Calculated properties

- scheelite-type SrMoO4 in I41/a, temperature: 300, mass of: Sr, mass: 137.3: Boltzmann equation in r2SCAN, with Sr's mass set to 137.3 directionally averaged κL at 300 K from the r2SCAN phonon BTE with one element's mass altered 3.60 W/m-K, phonon thermal conductivity κph in the highest-κ direction at 300 K, from the Boltzmann equation with r2SCAN and a modified mass for one element 3.75 W/m-K, κ_lat along the lowest-conductivity axis (T = 300 K, BTE, r²SCAN, mass of one atomic species changed) 3.28 W/m-K, lattice thermal conductivity anisotropy κ_max/κ_min at 300 K with one element's mass changed (BTE, r2SCAN) 1.14, direction-averaged κL at 300 K without isotope scattering (r2SCAN phonon BTE, modified atomic mass for one element) 3.64 W/m-K, mean phonon Γ/ω at 300 K (r2SCAN BTE, atomic mass of one species altered) 2.11 %
- tetragonal ordered InAs₀.₅P₀.₅ in I4̄2d, temperature: 300, mass of: As, mass: 121.8: Boltzmann equation in r2SCAN+rVV10, with As's mass set to 121.8 directionally averaged κL at 300 K from the r2SCAN phonon BTE with one element's mass altered 16.99 W/m-K, phonon thermal conductivity κph in the highest-κ direction at 300 K, from the Boltzmann equation with r2SCAN and a modified mass for one element 17.27 W/m-K, κ_lat along the lowest-conductivity axis (T = 300 K, BTE, r²SCAN, mass of one atomic species changed) 16.44 W/m-K, lattice thermal conductivity anisotropy κ_max/κ_min at 300 K with one element's mass changed (BTE, r2SCAN) 1.05, direction-averaged κL at 300 K without isotope scattering (r2SCAN phonon BTE, modified atomic mass for one element) 17.01 W/m-K, mean phonon Γ/ω at 300 K (r2SCAN BTE, atomic mass of one species altered) 0.58 %
- monoclinic ZnCu₂SiTe₃S in Cm, temperature: 300, mass of: Te, mass: 79.0: Boltzmann equation in r2SCAN, with Te's mass set to 79 directionally averaged κL at 300 K from the r2SCAN phonon BTE with one element's mass altered 5.69 W/m-K, phonon thermal conductivity κph in the highest-κ direction at 300 K, from the Boltzmann equation with r2SCAN and a modified mass for one element 5.88 W/m-K, κ_lat along the lowest-conductivity axis (T = 300 K, BTE, r²SCAN, mass of one atomic species changed) 5.44 W/m-K, lattice thermal conductivity anisotropy κ_max/κ_min at 300 K with one element's mass changed (BTE, r2SCAN) 1.08, direction-averaged κL at 300 K without isotope scattering (r2SCAN phonon BTE, modified atomic mass for one element) 5.75 W/m-K, mean phonon Γ/ω at 300 K (r2SCAN BTE, atomic mass of one species altered) 2.02 %
- rock-salt magnesium selenide in Fm3̄m, temperature: 300, mass of: Se, mass: 32.1: Boltzmann equation in r2SCAN, with Se's mass set to 32.1 directionally averaged κL at 300 K from the r2SCAN phonon BTE with one element's mass altered 10.96 W/m-K, phonon thermal conductivity κph in the highest-κ direction at 300 K, from the Boltzmann equation with r2SCAN and a modified mass for one element 10.96 W/m-K, κ_lat along the lowest-conductivity axis (T = 300 K, BTE, r²SCAN, mass of one atomic species changed) 10.96 W/m-K, lattice thermal conductivity anisotropy κ_max/κ_min at 300 K with one element's mass changed (BTE, r2SCAN) 1.00, direction-averaged κL at 300 K without isotope scattering (r2SCAN phonon BTE, modified atomic mass for one element) 11.45 W/m-K, mean phonon Γ/ω at 300 K (r2SCAN BTE, atomic mass of one species altered) 1.93 %
- Al2Si2O7 in P21/c, temperature: 300, grain: 20, mass of: Al, mass: 69.7: Boltzmann equation in r2SCAN, with Al's mass set to 69.7 directionally averaged κL at 300 K from the r2SCAN phonon BTE with one element's mass altered 16.34 W/m-K, phonon thermal conductivity κph in the highest-κ direction at 300 K, from the Boltzmann equation with r2SCAN and a modified mass for one element 18.97 W/m-K, κ_lat along the lowest-conductivity axis (T = 300 K, BTE, r²SCAN, mass of one atomic species changed) 14.17 W/m-K, lattice thermal conductivity anisotropy κ_max/κ_min at 300 K with one element's mass changed (BTE, r2SCAN) 1.34, direction-averaged κL at 300 K without isotope scattering (r2SCAN phonon BTE, modified atomic mass for one element) 16.35 W/m-K, mean phonon Γ/ω at 300 K (r2SCAN BTE, atomic mass of one species altered) 1.12 %
- tetragonal MgTa₂O₆ (magnesium tantalate) in P4₂/mnm, temperature: 300, mass of: Ta, mass: 121.8: Boltzmann equation in r2SCAN, with Ta's mass set to 121.8 directionally averaged κL at 300 K from the r2SCAN phonon BTE with one element's mass altered 6.76 W/m-K, phonon thermal conductivity κph in the highest-κ direction at 300 K, from the Boltzmann equation with r2SCAN and a modified mass for one element 6.85 W/m-K, κ_lat along the lowest-conductivity axis (T = 300 K, BTE, r²SCAN, mass of one atomic species changed) 6.56 W/m-K, lattice thermal conductivity anisotropy κ_max/κ_min at 300 K with one element's mass changed (BTE, r2SCAN) 1.04, direction-averaged κL at 300 K without isotope scattering (r2SCAN phonon BTE, modified atomic mass for one element) 6.78 W/m-K, mean phonon Γ/ω at 300 K (r2SCAN BTE, atomic mass of one species altered) 3.17 %
- tetragonal ordered Hg₀.₂Cd₀.₈Te in I4̄, temperature: 300, mass of: Hg, mass: 112.4: Boltzmann equation in r2SCAN+rVV10, with Hg's mass set to 112.4 directionally averaged κL at 300 K from the r2SCAN phonon BTE with one element's mass altered 2.27 W/m-K, phonon thermal conductivity κph in the highest-κ direction at 300 K, from the Boltzmann equation with r2SCAN and a modified mass for one element 2.36 W/m-K, κ_lat along the lowest-conductivity axis (T = 300 K, BTE, r²SCAN, mass of one atomic species changed) 2.08 W/m-K, lattice thermal conductivity anisotropy κ_max/κ_min at 300 K with one element's mass changed (BTE, r2SCAN) 1.14, direction-averaged κL at 300 K without isotope scattering (r2SCAN phonon BTE, modified atomic mass for one element) 2.28 W/m-K, mean phonon Γ/ω at 300 K (r2SCAN BTE, atomic mass of one species altered) 3.86 %
- tetragonal EuLi₂GeS₄ in I4̄2m, temperature: 300, mass of: S, mass: 79.0: Boltzmann equation in r2SCAN, with S's mass set to 79 (remark: without scattering by spins) directionally averaged κL at 300 K from the r2SCAN phonon BTE with one element's mass altered 2.52 W/m-K, phonon thermal conductivity κph in the highest-κ direction at 300 K, from the Boltzmann equation with r2SCAN and a modified mass for one element 2.75 W/m-K, κ_lat along the lowest-conductivity axis (T = 300 K, BTE, r²SCAN, mass of one atomic species changed) 2.07 W/m-K, lattice thermal conductivity anisotropy κ_max/κ_min at 300 K with one element's mass changed (BTE, r2SCAN) 1.33, direction-averaged κL at 300 K without isotope scattering (r2SCAN phonon BTE, modified atomic mass for one element) 2.57 W/m-K, r2SCAN phonon thermal conductivity in the a direction at 300 K from Boltzmann transport theory with one element's mass artificially altered 2.75 W/m-K
- 2H-silver aluminate, temperature: 300, mass of: Ag, mass: 27.0: Boltzmann equation in r2SCAN, with Ag's mass set to 27 directionally averaged κL at 300 K from the r2SCAN phonon BTE with one element's mass altered 50.79 W/m-K, phonon thermal conductivity κph in the highest-κ direction at 300 K, from the Boltzmann equation with r2SCAN and a modified mass for one element 52.48 W/m-K, κ_lat along the lowest-conductivity axis (T = 300 K, BTE, r²SCAN, mass of one atomic species changed) 47.41 W/m-K, lattice thermal conductivity anisotropy κ_max/κ_min at 300 K with one element's mass changed (BTE, r2SCAN) 1.11, direction-averaged κL at 300 K without isotope scattering (r2SCAN phonon BTE, modified atomic mass for one element) 51.17 W/m-K, mean phonon Γ/ω at 300 K (r2SCAN BTE, atomic mass of one species altered) 0.76 %
- rhombohedral In₄HgAs₄Se in R3m, temperature: 300, grain: 20, mass of: Hg, mass: 114.8: Boltzmann equation in r2SCAN+rVV10, with Hg's mass set to 114.8 (remark: without scattering by electrons) directionally averaged κL at 300 K from the r2SCAN phonon BTE with one element's mass altered 3.05 W/m-K, phonon thermal conductivity κph in the highest-κ direction at 300 K, from the Boltzmann equation with r2SCAN and a modified mass for one element 3.75 W/m-K, κ_lat along the lowest-conductivity axis (T = 300 K, BTE, r²SCAN, mass of one atomic species changed) 1.63 W/m-K, lattice thermal conductivity anisotropy κ_max/κ_min at 300 K with one element's mass changed (BTE, r2SCAN) 2.30, direction-averaged κL at 300 K without isotope scattering (r2SCAN phonon BTE, modified atomic mass for one element) 3.05 W/m-K, r2SCAN phonon thermal conductivity in the a direction at 300 K from Boltzmann transport theory with one element's mass artificially altered 3.75 W/m-K
- rhombohedral InCdSbTe in R3m, temperature: 300, mass of: Cd, mass: 300.0: Boltzmann equation in r2SCAN, with Cd's mass set to 300 directionally averaged κL at 300 K from the r2SCAN phonon BTE with one element's mass altered 4.47 W/m-K, phonon thermal conductivity κph in the highest-κ direction at 300 K, from the Boltzmann equation with r2SCAN and a modified mass for one element 4.91 W/m-K, κ_lat along the lowest-conductivity axis (T = 300 K, BTE, r²SCAN, mass of one atomic species changed) 3.60 W/m-K, lattice thermal conductivity anisotropy κ_max/κ_min at 300 K with one element's mass changed (BTE, r2SCAN) 1.36, direction-averaged κL at 300 K without isotope scattering (r2SCAN phonon BTE, modified atomic mass for one element) 4.55 W/m-K, mean phonon Γ/ω at 300 K (r2SCAN BTE, atomic mass of one species altered) 1.61 %
- wurtzite MgTe in P63mc, temperature: 300, mass of: Mg, mass: 127.6: Boltzmann equation in r2SCAN+rVV10, with Mg's mass set to 127.6 directionally averaged κL at 300 K from the r2SCAN phonon BTE with one element's mass altered 7.46 W/m-K, phonon thermal conductivity κph in the highest-κ direction at 300 K, from the Boltzmann equation with r2SCAN and a modified mass for one element 7.68 W/m-K, κ_lat along the lowest-conductivity axis (T = 300 K, BTE, r²SCAN, mass of one atomic species changed) 7.35 W/m-K, lattice thermal conductivity anisotropy κ_max/κ_min at 300 K with one element's mass changed (BTE, r2SCAN) 1.05, direction-averaged κL at 300 K without isotope scattering (r2SCAN phonon BTE, modified atomic mass for one element) 7.74 W/m-K, mean phonon Γ/ω at 300 K (r2SCAN BTE, atomic mass of one species altered) 1.38 %
- Mg2ZnTe3 in Cc, temperature: 300, mass of: Te, mass: 32.1: Boltzmann equation in r2SCAN+rVV10, with Te's mass set to 32.1 directionally averaged κL at 300 K from the r2SCAN phonon BTE with one element's mass altered 7.42 W/m-K, phonon thermal conductivity κph in the highest-κ direction at 300 K, from the Boltzmann equation with r2SCAN and a modified mass for one element 8.13 W/m-K, κ_lat along the lowest-conductivity axis (T = 300 K, BTE, r²SCAN, mass of one atomic species changed) 6.70 W/m-K, lattice thermal conductivity anisotropy κ_max/κ_min at 300 K with one element's mass changed (BTE, r2SCAN) 1.21, direction-averaged κL at 300 K without isotope scattering (r2SCAN phonon BTE, modified atomic mass for one element) 7.60 W/m-K, mean phonon Γ/ω at 300 K (r2SCAN BTE, atomic mass of one species altered) 1.51 %
- rhombohedral ZnHgSeS in R3m, temperature: 300, mass of: Hg, mass: 112.4: Boltzmann equation in r2SCAN+rVV10, with Hg's mass set to 112.4 directionally averaged κL at 300 K from the r2SCAN phonon BTE with one element's mass altered 1.78 W/m-K, phonon thermal conductivity κph in the highest-κ direction at 300 K, from the Boltzmann equation with r2SCAN and a modified mass for one element 2.02 W/m-K, κ_lat along the lowest-conductivity axis (T = 300 K, BTE, r²SCAN, mass of one atomic species changed) 1.31 W/m-K, lattice thermal conductivity anisotropy κ_max/κ_min at 300 K with one element's mass changed (BTE, r2SCAN) 1.54, direction-averaged κL at 300 K without isotope scattering (r2SCAN phonon BTE, modified atomic mass for one element) 1.80 W/m-K, mean phonon Γ/ω at 300 K (r2SCAN BTE, atomic mass of one species altered) 5.30 %
- Ca2ZnTe2S in Cmc21, temperature: 300, mass of: Te, mass: 57.4: Boltzmann equation in r2SCAN, with Te's mass set to 57.4 directionally averaged κL at 300 K from the r2SCAN phonon BTE with one element's mass altered 2.91 W/m-K, phonon thermal conductivity κph in the highest-κ direction at 300 K, from the Boltzmann equation with r2SCAN and a modified mass for one element 3.70 W/m-K, κ_lat along the lowest-conductivity axis (T = 300 K, BTE, r²SCAN, mass of one atomic species changed) 2.43 W/m-K, lattice thermal conductivity anisotropy κ_max/κ_min at 300 K with one element's mass changed (BTE, r2SCAN) 1.52, direction-averaged κL at 300 K without isotope scattering (r2SCAN phonon BTE, modified atomic mass for one element) 2.93 W/m-K, mean phonon Γ/ω at 300 K (r2SCAN BTE, atomic mass of one species altered) 2.58 %
- rhombohedral InY₃S₆ in R3, temperature: 300, mass of: Y, mass: 45.0: Boltzmann equation in r2SCAN, with Y's mass set to 45 directionally averaged κL at 300 K from the r2SCAN phonon BTE with one element's mass altered 2.64 W/m-K, phonon thermal conductivity κph in the highest-κ direction at 300 K, from the Boltzmann equation with r2SCAN and a modified mass for one element 2.84 W/m-K, κ_lat along the lowest-conductivity axis (T = 300 K, BTE, r²SCAN, mass of one atomic species changed) 2.55 W/m-K, lattice thermal conductivity anisotropy κ_max/κ_min at 300 K with one element's mass changed (BTE, r2SCAN) 1.11, direction-averaged κL at 300 K without isotope scattering (r2SCAN phonon BTE, modified atomic mass for one element) 2.65 W/m-K, mean phonon Γ/ω at 300 K (r2SCAN BTE, atomic mass of one species altered) 2.50 %
- tetragonal MoAl₂O₆ in P4₂/mnm, temperature: 300, mass of: Al, mass: 69.7: Boltzmann equation in r2SCAN, with Al's mass set to 69.7 directionally averaged κL at 300 K from the r2SCAN phonon BTE with one element's mass altered 10.77 W/m-K, phonon thermal conductivity κph in the highest-κ direction at 300 K, from the Boltzmann equation with r2SCAN and a modified mass for one element 10.96 W/m-K, κ_lat along the lowest-conductivity axis (T = 300 K, BTE, r²SCAN, mass of one atomic species changed) 10.37 W/m-K, lattice thermal conductivity anisotropy κ_max/κ_min at 300 K with one element's mass changed (BTE, r2SCAN) 1.06, direction-averaged κL at 300 K without isotope scattering (r2SCAN phonon BTE, modified atomic mass for one element) 10.85 W/m-K, mean phonon Γ/ω at 300 K (r2SCAN BTE, atomic mass of one species altered) 2.39 %
- tetragonal Sn₂ZnCaAs₄ in I4̄, temperature: 300, mass of: Ca, mass: 24.3: Boltzmann equation in r2SCAN+rVV10, with Ca's mass set to 24.3 directionally averaged κL at 300 K from the r2SCAN phonon BTE with one element's mass altered 1.62 W/m-K, phonon thermal conductivity κph in the highest-κ direction at 300 K, from the Boltzmann equation with r2SCAN and a modified mass for one element 1.70 W/m-K, κ_lat along the lowest-conductivity axis (T = 300 K, BTE, r²SCAN, mass of one atomic species changed) 1.48 W/m-K, lattice thermal conductivity anisotropy κ_max/κ_min at 300 K with one element's mass changed (BTE, r2SCAN) 1.15, direction-averaged κL at 300 K without isotope scattering (r2SCAN phonon BTE, modified atomic mass for one element) 1.63 W/m-K, mean phonon Γ/ω at 300 K (r2SCAN BTE, atomic mass of one species altered) 2.31 %
- MgGa2SiN4 in Pmn21, temperature: 300, grain: 20, mass of: Ga, mass: 26.0: Boltzmann equation in r2SCAN, with Ga's mass set to 26 directionally averaged κL at 300 K from the r2SCAN phonon BTE with one element's mass altered 99.76 W/m-K, phonon thermal conductivity κph in the highest-κ direction at 300 K, from the Boltzmann equation with r2SCAN and a modified mass for one element 104.68 W/m-K, κ_lat along the lowest-conductivity axis (T = 300 K, BTE, r²SCAN, mass of one atomic species changed) 97.05 W/m-K, lattice thermal conductivity anisotropy κ_max/κ_min at 300 K with one element's mass changed (BTE, r2SCAN) 1.08, direction-averaged κL at 300 K without isotope scattering (r2SCAN phonon BTE, modified atomic mass for one element) 104.77 W/m-K, mean phonon Γ/ω at 300 K (r2SCAN BTE, atomic mass of one species altered) 0.32 %
- tetragonal Bi₂OSe₂ in P4/nmm, temperature: 300, mass of: Se, mass: 32.1: Boltzmann equation in r2SCAN+rVV10, with Se's mass set to 32.1 directionally averaged κL at 300 K from the r2SCAN phonon BTE with one element's mass altered 2.14 W/m-K, phonon thermal conductivity κph in the highest-κ direction at 300 K, from the Boltzmann equation with r2SCAN and a modified mass for one element 2.96 W/m-K, direction-averaged κL at 300 K without isotope scattering (r2SCAN phonon BTE, modified atomic mass for one element) 2.14 W/m-K, mean phonon Γ/ω at 300 K (r2SCAN BTE, atomic mass of one species altered) 6.30 %, relative coherence contribution to the lattice thermal conductivity at 300 K (BTE, r2SCAN, one element's mass changed) 10.00 %, four-phonon contribution to the total scattering rate of heat-carrying phonons at 300 K with one element's mass modified (BTE, r2SCAN) 14.0 %
- hexagonal ordered Sr₀.₅Ca₀.₅P in P6̄2m, temperature: 300, grain: 20, mass of: Sr, mass: 40.1: Boltzmann equation in r2SCAN, with Sr's mass set to 40.1 directionally averaged κL at 300 K from the r2SCAN phonon BTE with one element's mass altered 7.73 W/m-K, phonon thermal conductivity κph in the highest-κ direction at 300 K, from the Boltzmann equation with r2SCAN and a modified mass for one element 8.23 W/m-K, κ_lat along the lowest-conductivity axis (T = 300 K, BTE, r²SCAN, mass of one atomic species changed) 7.47 W/m-K, lattice thermal conductivity anisotropy κ_max/κ_min at 300 K with one element's mass changed (BTE, r2SCAN) 1.10, direction-averaged κL at 300 K without isotope scattering (r2SCAN phonon BTE, modified atomic mass for one element) 7.82 W/m-K, mean phonon Γ/ω at 300 K (r2SCAN BTE, atomic mass of one species altered) 1.20 %
- Sc3GaO6 in R-3, temperature: 300, mass of: O, mass: 30.0: Boltzmann equation in r2SCAN, with O's mass set to 30 directionally averaged κL at 300 K from the r2SCAN phonon BTE with one element's mass altered 10.99 W/m-K, phonon thermal conductivity κph in the highest-κ direction at 300 K, from the Boltzmann equation with r2SCAN and a modified mass for one element 11.24 W/m-K, κ_lat along the lowest-conductivity axis (T = 300 K, BTE, r²SCAN, mass of one atomic species changed) 10.48 W/m-K, lattice thermal conductivity anisotropy κ_max/κ_min at 300 K with one element's mass changed (BTE, r2SCAN) 1.07, direction-averaged κL at 300 K without isotope scattering (r2SCAN phonon BTE, modified atomic mass for one element) 11.01 W/m-K, mean phonon Γ/ω at 300 K (r2SCAN BTE, atomic mass of one species altered) 1.28 %
- chalcopyrite MgSiAs2 in I-42d, temperature: 300, mass of: Mg, mass: 112.4: Boltzmann equation in r2SCAN+rVV10, with Mg's mass set to 112.4 directionally averaged κL at 300 K from the r2SCAN phonon BTE with one element's mass altered 10.06 W/m-K, phonon thermal conductivity κph in the highest-κ direction at 300 K, from the Boltzmann equation with r2SCAN and a modified mass for one element 10.42 W/m-K, κ_lat along the lowest-conductivity axis (T = 300 K, BTE, r²SCAN, mass of one atomic species changed) 9.34 W/m-K, lattice thermal conductivity anisotropy κ_max/κ_min at 300 K with one element's mass changed (BTE, r2SCAN) 1.12, direction-averaged κL at 300 K without isotope scattering (r2SCAN phonon BTE, modified atomic mass for one element) 10.52 W/m-K, mean phonon Γ/ω at 300 K (r2SCAN BTE, atomic mass of one species altered) 0.72 %
- Sc2GeTe4 in C2/m, temperature: 300, grain: 50, mass of: Ge, mass: 118.7: Boltzmann equation in r2SCAN, with Ge's mass set to 118.7 directionally averaged κL at 300 K from the r2SCAN phonon BTE with one element's mass altered 0.81 W/m-K, phonon thermal conductivity κph in the highest-κ direction at 300 K, from the Boltzmann equation with r2SCAN and a modified mass for one element 1.10 W/m-K, κ_lat along the lowest-conductivity axis (T = 300 K, BTE, r²SCAN, mass of one atomic species changed) 0.54 W/m-K, lattice thermal conductivity anisotropy κ_max/κ_min at 300 K with one element's mass changed (BTE, r2SCAN) 2.04, direction-averaged κL at 300 K without isotope scattering (r2SCAN phonon BTE, modified atomic mass for one element) 0.81 W/m-K, mean phonon Γ/ω at 300 K (r2SCAN BTE, atomic mass of one species altered) 7.84 %
- Sc2GeS in I41/amd, temperature: 300, mass of: S, mass: 16.0: Boltzmann equation in r2SCAN, with S's mass set to 16 (remark: without scattering by electrons; metallic, and in good metals electrons carry most of the heat; the lattice part leaves out scattering by electrons, so may be too high) directionally averaged κL at 300 K from the r2SCAN phonon BTE with one element's mass altered 19.68 W/m-K, phonon thermal conductivity κph in the highest-κ direction at 300 K, from the Boltzmann equation with r2SCAN and a modified mass for one element 22.19 W/m-K, κ_lat along the lowest-conductivity axis (T = 300 K, BTE, r²SCAN, mass of one atomic species changed) 14.65 W/m-K, lattice thermal conductivity anisotropy κ_max/κ_min at 300 K with one element's mass changed (BTE, r2SCAN) 1.51, direction-averaged κL at 300 K without isotope scattering (r2SCAN phonon BTE, modified atomic mass for one element) 20.72 W/m-K, r2SCAN phonon thermal conductivity in the a direction at 300 K from Boltzmann transport theory with one element's mass artificially altered 22.19 W/m-K
- hexagonal K₂PbO₃ (potassium plumbate) in P6₃/mcm, temperature: 300, mass of: K, mass: 133.0: Boltzmann equation in r2SCAN, with K's mass set to 133 directionally averaged κL at 300 K from the r2SCAN phonon BTE with one element's mass altered 2.98 W/m-K, phonon thermal conductivity κph in the highest-κ direction at 300 K, from the Boltzmann equation with r2SCAN and a modified mass for one element 3.37 W/m-K, κ_lat along the lowest-conductivity axis (T = 300 K, BTE, r²SCAN, mass of one atomic species changed) 2.21 W/m-K, lattice thermal conductivity anisotropy κ_max/κ_min at 300 K with one element's mass changed (BTE, r2SCAN) 1.52, direction-averaged κL at 300 K without isotope scattering (r2SCAN phonon BTE, modified atomic mass for one element) 3.01 W/m-K, mean phonon Γ/ω at 300 K (r2SCAN BTE, atomic mass of one species altered) 2.43 %
- monoclinic MgSiAsP in Cc, temperature: 300, mass of: Mg, mass: 9.0: Boltzmann equation in r2SCAN+rVV10, with Mg's mass set to 9 directionally averaged κL at 300 K from the r2SCAN phonon BTE with one element's mass altered 22.34 W/m-K, phonon thermal conductivity κph in the highest-κ direction at 300 K, from the Boltzmann equation with r2SCAN and a modified mass for one element 25.07 W/m-K, κ_lat along the lowest-conductivity axis (T = 300 K, BTE, r²SCAN, mass of one atomic species changed) 20.60 W/m-K, lattice thermal conductivity anisotropy κ_max/κ_min at 300 K with one element's mass changed (BTE, r2SCAN) 1.22, direction-averaged κL at 300 K without isotope scattering (r2SCAN phonon BTE, modified atomic mass for one element) 22.49 W/m-K, mean phonon Γ/ω at 300 K (r2SCAN BTE, atomic mass of one species altered) 0.50 %
- Mg3ZnS4 in Pmn21, temperature: 300, grain: 20, mass of: S, mass: 21.4: Boltzmann equation in r2SCAN, with S's mass set to 21.4 directionally averaged κL at 300 K from the r2SCAN phonon BTE with one element's mass altered 14.42 W/m-K, phonon thermal conductivity κph in the highest-κ direction at 300 K, from the Boltzmann equation with r2SCAN and a modified mass for one element 15.02 W/m-K, κ_lat along the lowest-conductivity axis (T = 300 K, BTE, r²SCAN, mass of one atomic species changed) 13.46 W/m-K, lattice thermal conductivity anisotropy κ_max/κ_min at 300 K with one element's mass changed (BTE, r2SCAN) 1.12, direction-averaged κL at 300 K without isotope scattering (r2SCAN phonon BTE, modified atomic mass for one element) 15.06 W/m-K, mean phonon Γ/ω at 300 K (r2SCAN BTE, atomic mass of one species altered) 1.10 %
- Cu2ZnSiSe4 in I-42m, temperature: 300, mass of: Se, mass: 127.6: Boltzmann equation in r2SCAN, with Se's mass set to 127.6 directionally averaged κL at 300 K from the r2SCAN phonon BTE with one element's mass altered 6.22 W/m-K, phonon thermal conductivity κph in the highest-κ direction at 300 K, from the Boltzmann equation with r2SCAN and a modified mass for one element 6.53 W/m-K, κ_lat along the lowest-conductivity axis (T = 300 K, BTE, r²SCAN, mass of one atomic species changed) 5.60 W/m-K, lattice thermal conductivity anisotropy κ_max/κ_min at 300 K with one element's mass changed (BTE, r2SCAN) 1.17, direction-averaged κL at 300 K without isotope scattering (r2SCAN phonon BTE, modified atomic mass for one element) 6.40 W/m-K, mean phonon Γ/ω at 300 K (r2SCAN BTE, atomic mass of one species altered) 1.30 %
- orthorhombic CuLaBaS₃ in Pnma, temperature: 300, mass of: Ba, mass: 87.6: Boltzmann equation in r2SCAN, with Ba's mass set to 87.6 directionally averaged κL at 300 K from the r2SCAN phonon BTE with one element's mass altered 2.00 W/m-K, phonon thermal conductivity κph in the highest-κ direction at 300 K, from the Boltzmann equation with r2SCAN and a modified mass for one element 2.33 W/m-K, κ_lat along the lowest-conductivity axis (T = 300 K, BTE, r²SCAN, mass of one atomic species changed) 1.71 W/m-K, lattice thermal conductivity anisotropy κ_max/κ_min at 300 K with one element's mass changed (BTE, r2SCAN) 1.37, direction-averaged κL at 300 K without isotope scattering (r2SCAN phonon BTE, modified atomic mass for one element) 2.01 W/m-K, mean phonon Γ/ω at 300 K (r2SCAN BTE, atomic mass of one species altered) 3.68 %
- Li2Ni3F8 in C2/m, temperature: 300, mass of: Ni, mass: 7.0: Boltzmann equation in r2SCAN, with Ni's mass set to 7 (remark: without scattering by spins) directionally averaged κL at 300 K from the r2SCAN phonon BTE with one element's mass altered 11.98 W/m-K, phonon thermal conductivity κph in the highest-κ direction at 300 K, from the Boltzmann equation with r2SCAN and a modified mass for one element 16.10 W/m-K, κ_lat along the lowest-conductivity axis (T = 300 K, BTE, r²SCAN, mass of one atomic species changed) 5.11 W/m-K, lattice thermal conductivity anisotropy κ_max/κ_min at 300 K with one element's mass changed (BTE, r2SCAN) 3.15, direction-averaged κL at 300 K without isotope scattering (r2SCAN phonon BTE, modified atomic mass for one element) 12.02 W/m-K, r2SCAN phonon thermal conductivity in the a direction at 300 K from Boltzmann transport theory with one element's mass artificially altered 6.63 W/m-K
- Mg2Si2SbP3 in C2, temperature: 300, grain: 20, mass of: Sb, mass: 74.9: Boltzmann equation in r2SCAN, with Sb's mass set to 74.9 directionally averaged κL at 300 K from the r2SCAN phonon BTE with one element's mass altered 15.63 W/m-K, phonon thermal conductivity κph in the highest-κ direction at 300 K, from the Boltzmann equation with r2SCAN and a modified mass for one element 17.18 W/m-K, κ_lat along the lowest-conductivity axis (T = 300 K, BTE, r²SCAN, mass of one atomic species changed) 14.53 W/m-K, lattice thermal conductivity anisotropy κ_max/κ_min at 300 K with one element's mass changed (BTE, r2SCAN) 1.18, direction-averaged κL at 300 K without isotope scattering (r2SCAN phonon BTE, modified atomic mass for one element) 15.90 W/m-K, mean phonon Γ/ω at 300 K (r2SCAN BTE, atomic mass of one species altered) 0.74 %